HSE06 (VASP, on relaxed structures, force limit: 0.02) predicts that Si hopping along Si³⁺-O-Si⁴⁺ at a Si(110)/SiO2 interface, model C (across 13: Si-O-Si 136°) at +3.2% strain has a defect formation energy relative to the atom in c-Si of 2.49 eV and a reaction energy of the hop of 0.0698 eV.
PET-MAD (a learned potential) gives Ge hopping along O-Si⁴⁺-O at a Si(001)/SiO2 interface, model A (around 3: Si-O-Si 124° and 162°) at -5.0% strain a defect formation energy relative to the atom in c-Si of 4.56 eV and a reaction energy of the hop of 0.377 eV.
HSE06 hybrid DFT predicts that phosphorus migrating across the O–Si(IV)–O unit around site 113 (148° and 147° Si–O–Si bridges) in SiO₂ glass with a single oxygen vacancy has a defect formation energy relative to the atom in c-Si of 3.20 eV, a reaction energy of the hop of -0.658 eV and an E_mig of 0.976 eV.
PET-MAD (a learned potential) gives the elementary diffusion step of sulfur along an O-Si⁴⁺-O linkage in amorphous SiO₂ (structure C, around site 130, Si-O-Si bridging angles 155° and 129°) a defect formation energy relative to the atom in c-Si of 1.88 eV and a reaction energy of the hop of 0.743 eV.
PET-MAD (a learned potential) gives B hopping along Si²⁺-O-Si⁴⁺ at a Si(001)/SiO2 interface, model B (across 28: Si-O-Si 158°) at -1.2% strain a defect formation energy relative to the atom in c-Si of 2.31 eV and a reaction energy of the hop of -0.532 eV.
PET-MAD (a learned potential) predicts that the Pb atom moving along O-Si⁴⁺-O around site no. 40 (Si-O-Si bridges of 160° and 117°) at the interface between Si(110) and SiO₂ in structural model A under a strain of -0.1% has a defect formation energy relative to the atom in c-Si of 3.36 eV and a reaction energy of the hop of -0.779 eV.
PET-MAD (a learned potential) gives Al hopping along O-Si⁴⁺-O at a thick rough Si(001)/SiO2 interface, model C (around 14: Si-O-Si 132° and 160°) at -1.4% strain a defect formation energy relative to the atom in c-Si of 2.12 eV and an E_mig of 0.687 eV.
HSE06 hybrid DFT predicts that arsenic diffusing by the O-Si⁴⁺-O route where SiO₂ meets the Si(111) substrate (interface model A, around site 8, Si-O-Si bridging angles 131° and 117°) has a defect formation energy relative to the atom in c-Si of 3.77 eV, a reaction energy of the hop of -0.552 eV and an E_mig of 0.142 eV.
PET-MAD (a learned potential) predicts that the carbon diffusion hop along Si³⁺-O-Si³⁺ bridge 22 (∠Si-O-Si = 145°) in model A of the SiO₂/Si(110) interface strained by -0.1% has a defect formation energy relative to the atom in c-Si of 4.13 eV and an E_mig of 0.66 eV.
HSE06 hybrid DFT gives the O-Si(IV)-O pathway for oxygen transport in amorphous SiO₂ (structure A, around site 3, 119° and 126° Si-O-Si linkages) a defect formation energy relative to the atom in c-Si of 4.31 eV and an E_mig of 1.40 eV.